Task: estimate the transition-state theory on RPBE with r²SCAN+rVV10's prefactor result for the Cu monomer on Ru(0001) with a quarter of the first-layer atoms replaced by Pt (remark: not checked against measurements; the added element's arrangement is assumed).
Answer: rate per path of hopping in the easiest direction (25 °C) 2.3e+09 s⁻¹, rate per path of hopping in the easiest direction (100 °C) 8.8e+09 s⁻¹ and rate per path of hopping in the easiest direction (250 °C) 4.1e+10 s⁻¹

Q: What does transition-state theory on PBEsol with r²SCAN+rVV10's prefactor give for an individual H atom on the (111) surface of Cu (remark: the same calculation in r2SCAN+rVV10 missed its lab check on barriers)?
A: The rate per path of hopping in the easiest direction (25 °C) is 6.9e+10 s⁻¹, the rate per path of hopping in the easiest direction (100 °C) is 2e+11 s⁻¹ and the rate per path of hopping in the easiest direction (250 °C) is 7.1e+11 s⁻¹.

Task: estimate the transition-state theory on RPBE result for an individual Ag atom on the (0001) surface of Co (remark: the same calculation in r2SCAN+rVV10 missed its lab check on barriers; only a scale, as the barrier is under 3 kT).
Answer: rate per path of hopping in the easiest direction (25 °C) 2.4e+11 s⁻¹, rate per path of hopping in the easiest direction (100 °C) 3.2e+11 s⁻¹, rate per path of hopping in the easiest direction (250 °C) 4.3e+11 s⁻¹ and rate per path of hopping in the easiest direction (400 °C) 5.2e+11 s⁻¹